{"compound": "cubic ZnTe", "system": "Hf-for-Zn substitution", "method": "DD-RSH-CAM", "transition level above valence band (+2/+1) [eV]": 1.15, "transition level below conduction band (+2/+1) [eV]": 1.65, "transition level above valence band (+1/0) [eV]": 1.86, "transition level below conduction band (+1/0) [eV]": 0.95, "transition level above valence band (0/-1) [eV]": 2.50, "transition level below conduction band (0/-1) [eV]": 0.30}
{"compound": "PdGeF6", "space_group": "R-3", "system": "(10-11) surface, outermost layer a half-occupied layer of Pd, subsurface F, from the bulk band edges", "method": "r2SCAN meta-GGA", "ionization energy [eV]": 9.39}
{"compound": "LaOs2B2", "space_group": "Fddd", "system": "(111) surface, outermost layer La, subsurface B", "method": "r2SCAN meta-GGA", "outer atoms move out from slab middle (La) [Å]": -0.03}
{"compound": "wurtzite AlN", "space_group": "P63mc", "system": "Hf on Al's site next to Zr on Al's site", "method": "HSE06 hybrid DFT", "remark": "at or just beyond a band edge in HSE06", "transition level above valence band (-1/-2) [eV]": 5.60, "transition level below conduction band (-1/-2) [eV]": 0.00}
{"compound": "BaTi2F10", "space_group": "C2/c", "system": "Y-for-Ba substitution", "method": "r²SCAN with HSE06 band edges", "remark": "further charges may be stable", "transition level above valence band (+1/0) [eV]": 4.44, "transition level below conduction band (+1/0) [eV]": 1.76}
{"compound": "wolframite-type MgMoO4", "system": "(110) surface, outermost layer 2 O, subsurface MgMo", "method": "r2SCAN meta-GGA", "calculated gap at face [eV]": 2.29}
{"compound": "BaHgSe2", "space_group": "Pmc21", "system": "Hg-site vacancy, 2b site (0.5, 0.14, 0.51)", "method": "r²SCAN+rVV10 with HSE06 band edges", "transition level above valence band (+2/-1) [eV]": 0.53, "transition level below conduction band (+2/-1) [eV]": 1.04, "transition level above valence band (-1/-2) [eV]": 0.77, "transition level below conduction band (-1/-2) [eV]": 0.79}
{"compound": "LaSb3Te6", "space_group": "P21/m", "system": "La-site vacancy", "method": "r²SCAN+rVV10 with HSE06 band edges", "transition level above valence band (0/-1) [eV]": 0.01, "transition level below conduction band (0/-1) [eV]": 0.83, "transition level above valence band (-1/-3) [eV]": 0.17, "transition level below conduction band (-1/-3) [eV]": 0.66}